Rh2TaIn (Pmmm, No. 47) by r²SCAN -> Fermi-level DOS including spin-orbit effects 0.62 per eV per atom